Computed values

4H-SiC, gallium-for-carbon substitution, 4H structure, defect on C_h with net charge +2 and 3 unpaired electrons, carrier scattering not included, 1e20 defects per cm³, mean over crystal directions by r2SCAN + T-matrix and Boltzmann transport (remark: this method missed its lab check on dopants that give free carriers; the defect's scattering is probably a little low; leaves out scattering by the defect's spin or reorientation) → lattice thermal conductivity suppression (1 − κ_L/κ_L,0) at room temperature 61 %, extra thermal resistivity at room temperature 3.7 m K/kW
am-Al2O3 with a surface OH concentration of 7.2 per nm², Cl atom (in Cl2HSi; bonded to Si; one of 2 alike) of reacted SiHCl3 (split into Cl2H2OSi (with OH from the slab, with no bond to the surface) and Cl (on Al)), adsorbed at a surface density of 0.90 × 10¹⁴ per cm² by r2SCAN on r2SCAN+rVV10 geometries (remark: one small patch, and a learned potential made the glass; the surface is metastable, as it has a lower form; other products may be lower) → ground-state q_Bader(Cl) -0.75 e, Bader charge on core-ionised Cl, counting the hole's positive charge 0.04 e, Bader electron gain ΔN of the adsorbate in response to core ionization (overestimates the transferred charge) 0.10, spread of the Cl 2p3/2 initial-state shifts across like atoms (highest minus lowest) 0.15 eV